compound  system  method  remark  result
amorphous Si3N4 with areal densities of 4.3 × 10¹⁴ NH2/cm² and 4.3 × 10¹⁴ NH/cm²  surface Si atom (bonded to 3 N, and to C of the adsorbate; 0.9 Å below the adsorbate-free surface's top heavy atom) beside reacted C2H4 (inserted into a surface Si-N bond), θ = 0.86 nm⁻²  r2SCAN on r2SCAN+rVV10 geometries  one small patch, and a learned potential made the glass; the surface is metastable, as it has a lower form; other products may be lower  Bader charge on Si in the ground state 3.00 e; Bader charge on Si in the core-hole state, including the charge of the hole 2.69 e
α-cristobalite SiO2(101) with 4.9 single silanols per nm²  Si atom (in C5H13O2Si; bonded to 2 O and C, and to O of the surface) of the adsorbed product of the step O-H* + Si(nPr)(OMe)3 → O-Si(nPr)(OMe)2* + MeOH, coverage 0.61 per nm²  r2SCAN on r2SCAN+rVV10 geometries  the product may have lower forms  Bader charge on Si in the ground state 3.09 e; Bader charge on Si in the core-hole state, including the charge of the hole 2.91 e; Bader electrons gained by the adsorbate upon core-hole creation (overestimates the charge transfer) 0.21